Zr2FeAl3 (space group P63/mmc) by r2SCAN -> E_f -0.51 eV/atom
KTl3Be2F8 (space group P-3m1, no. 164) by r2SCAN -> EFG tensor eigenvalue V_zz for K -2.50 ×10²¹ V/m², EFG asymmetry (K) 0.00, unsigned quadrupole coupling constant (QCC) of K 3.65 MHz, highest-frequency K NQR line 1.82 MHz, EFG tensor eigenvalue V_zz for Be -0.054 ×10²¹ V/m², EFG asymmetry (Be) 0.00